Within r2SCAN, CsCl-structured NiAl(110) on both sides of 12.1 F atoms per square nanometre (from bottom to top, no twist between close-packed directions) (remark: an idealized interface; a lower structure may exist) is found to have a mean Bader charge of the interlayer's F atoms of -0.96 e, a shortest F-Al distance of 1.77 Å and a shortest F-Ni distance of 2.79 Å.